According to r2SCAN + spin-orbit coupling, Na3O(NO2) in I4cm has a valence-band spin splitting Δv of 0.00 meV and a SOC-induced conduction-band spin splitting of 1 meV.
At the r2SCAN + spin-orbit coupling level, ZrTiPt2Sn2 in #6 shows a valence-band spin splitting Δv of 0.00 meV, a SOC-induced conduction-band spin splitting of 9 meV and a spin-splitting coefficient αCB of 0.18 eV Å.
At the r2SCAN + spin-orbit coupling level, CsTaSiS5 in #2 shows a valence-band spin splitting Δv of 0.00 meV, a valence-band spin-splitting coefficient α of 0.00 eV Å, a SOC-induced conduction-band spin splitting of 0.00 meV and a spin-splitting coefficient αCB of 0.00 eV Å.
According to r2SCAN + spin-orbit coupling, CsTlCdBr4 in P21/m has a valence-band spin splitting Δv of 0.00 meV, a valence-band spin-splitting coefficient α of 0.00 eV Å, a SOC-induced conduction-band spin splitting of 0.00 meV and a spin-splitting coefficient αCB of 0.00 eV Å.
At the r2SCAN + spin-orbit coupling level, In2GeF6 in #225 shows a valence-band spin splitting Δv of 0.00 meV, a valence-band spin-splitting coefficient α of 0.00 eV Å, a SOC-induced conduction-band spin splitting of 0.00 meV and a spin-splitting coefficient αCB of 0.00 eV Å.
According to r2SCAN + spin-orbit coupling, Au2Ga2SeS3 in #5 has a valence-band spin splitting Δv of 93 meV, a valence-band spin-splitting coefficient α of 0.51 eV Å, a SOC-induced conduction-band spin splitting of 7 meV and a spin-splitting coefficient αCB of 0.31 eV Å.
At the r2SCAN + spin-orbit coupling level, Ra2ZnP2 in #72 shows a valence-band spin splitting Δv of 0.00 meV, a valence-band spin-splitting coefficient α of 0.00 eV Å, a SOC-induced conduction-band spin splitting of 0.00 meV and a spin-splitting coefficient αCB of 0.00 eV Å.
According to r2SCAN + spin-orbit coupling, Au2SeCl2 in P-1 has a valence-band spin splitting Δv of 0.00 meV, a valence-band spin-splitting coefficient α of 0.00 eV Å, a SOC-induced conduction-band spin splitting of 0.00 meV and a spin-splitting coefficient αCB of 0.00 eV Å.
According to r2SCAN + spin-orbit coupling, MgCl2·10H2O in #12 has a valence-band spin splitting Δv of 0.00 meV, a valence-band spin-splitting coefficient α of 0.00 eV Å, a SOC-induced conduction-band spin splitting of 0.00 meV and a spin-splitting coefficient αCB of 0.00 eV Å.
At the r2SCAN + spin-orbit coupling level, RaAl2Se4 in I422 shows a valence-band spin splitting Δv of 8 meV, a valence-band spin-splitting coefficient α of 0.18 eV Å and a SOC-induced conduction-band spin splitting of 0.00 meV.
According to r2SCAN + spin-orbit coupling, Rb2Zn3O4 in #15 has a valence-band spin splitting Δv of 0.00 meV, a valence-band spin-splitting coefficient α of 0.00 eV Å, a SOC-induced conduction-band spin splitting of 0.00 meV and a spin-splitting coefficient αCB of 0.00 eV Å.
According to r2SCAN + spin-orbit coupling, Ca2TeBr2 in #164 has a valence-band spin splitting Δv of 0.00 meV, a valence-band spin-splitting coefficient α of 0.00 eV Å, a SOC-induced conduction-band spin splitting of 0.00 meV and a spin-splitting coefficient αCB of 0.00 eV Å.
At the r2SCAN + spin-orbit coupling level, TlAlCr2O8 in #12 shows a valence-band spin splitting Δv of 0.00 meV, a valence-band spin-splitting coefficient α of 0.00 eV Å, a SOC-induced conduction-band spin splitting of 0.00 meV and a spin-splitting coefficient αCB of 0.00 eV Å.
According to r2SCAN + spin-orbit coupling, scheelite-type NH4ReO4 in #88 has a valence-band spin splitting Δv of 0.00 meV, a valence-band spin-splitting coefficient α of 0.00 eV Å, a SOC-induced conduction-band spin splitting of 0.00 meV and a spin-splitting coefficient αCB of 0.00 eV Å.
According to r2SCAN + spin-orbit coupling, Rb2AgPSe4 in #2 has a valence-band spin splitting Δv of 0.00 meV, a valence-band spin-splitting coefficient α of 0.00 eV Å, a SOC-induced conduction-band spin splitting of 0.00 meV and a spin-splitting coefficient αCB of 0.00 eV Å.
At the r2SCAN + spin-orbit coupling level, ScNb3S6 in #182 shows a valence-band spin splitting Δv of 0.00 meV, a SOC-induced conduction-band spin splitting of 0.00 meV and a spin-splitting coefficient αCB of 0.07 eV Å.
According to r2SCAN + spin-orbit coupling, Cs3Ca2CdCl9 in #164 has a valence-band spin splitting Δv of 0.00 meV, a valence-band spin-splitting coefficient α of 0.00 eV Å, a SOC-induced conduction-band spin splitting of 0.00 meV and a spin-splitting coefficient αCB of 0.00 eV Å.
According to r2SCAN + spin-orbit coupling, C14H15AlBCl4NO2 in #2 has a valence-band spin splitting Δv of 0.00 meV, a valence-band spin-splitting coefficient α of 0.00 eV Å, a SOC-induced conduction-band spin splitting of 0.00 meV and a spin-splitting coefficient αCB of 0.00 eV Å.
At the r2SCAN + spin-orbit coupling level, C4H2KN3O in #14 shows a valence-band spin splitting Δv of 0.00 meV, a valence-band spin-splitting coefficient α of 0.00 eV Å, a SOC-induced conduction-band spin splitting of 0.00 meV and a spin-splitting coefficient αCB of 0.00 eV Å.
According to r2SCAN + spin-orbit coupling, CdSe in #59 has a valence-band spin splitting Δv of 0.00 meV, a valence-band spin-splitting coefficient α of 0.00 eV Å, a SOC-induced conduction-band spin splitting of 0.00 meV and a spin-splitting coefficient αCB of 0.00 eV Å.
At the r2SCAN + spin-orbit coupling level, Sc4Ti3O12 in P1 shows a valence-band spin splitting Δv of 0.00 meV and a SOC-induced conduction-band spin splitting of 0.00 meV.
According to r2SCAN + spin-orbit coupling, Li2TaNbOs2Si2 in #115 has a valence-band spin splitting Δv of 0.00 meV, a valence-band spin-splitting coefficient α of 0.08 eV Å and a SOC-induced conduction-band spin splitting of 0.00 meV.
At the r2SCAN + spin-orbit coupling level, Ga2O3 in #194 shows a valence-band spin splitting Δv of 0.00 meV, a valence-band spin-splitting coefficient α of 0.00 eV Å, a SOC-induced conduction-band spin splitting of 0.00 meV and a spin-splitting coefficient αCB of 0.00 eV Å.
According to r2SCAN + spin-orbit coupling, CsCuThSe3 in #63 has a valence-band spin splitting Δv of 0.00 meV, a valence-band spin-splitting coefficient α of 0.00 eV Å, a SOC-induced conduction-band spin splitting of 0.00 meV and a spin-splitting coefficient αCB of 0.00 eV Å.